First-principles data

Formula  System  Functional  Remark  Result
beta-silicon nitride  Zn$_\text{Si}$, charge 0, spin 1, about Cs symmetry, nucleus: Zn with 4 N at 1.89 to 1.99 Å, part of the defect, 1.95 Å from the atom with the most spin  DD-PBE0 on HSE06 geometries  the isotropic part lacks core polarization  isotropic hyperfine coupling constant of ⁶⁷Zn -17.6 MHz; ⁶⁷Zn anisotropic hyperfine constant b (A∥ = a + 2b) -0.82 MHz
gas-phase dissociative ionization e⁻ + TeEtF → TeF + C2H5⁺ + 2 e⁻  -  B2GP-PLYP-D3(BJ)//ωB97X-D3(BJ)  not checked against measurements  thermodynamic threshold (T = 0 K) 10.28 eV